First-principles data

Crystal, Space group, Case, Functional, V/N [Å3/atom]
SnCoMnTi, F-43m, -1.5% biaxial strain in the (001) plane, HISS, 13